G0W0 with the Bethe-Salpeter equation (from r2SCAN) predicts that Ba2CaMgAl2F14 (space group C2/c) has a calculated optical band gap (G0W0-BSE) of 10.83 eV, a lowest direct exciton energy (G0W0+BSE) of 10.83 eV and a calculated exciton binding energy included in the optical gap of 1.37 eV.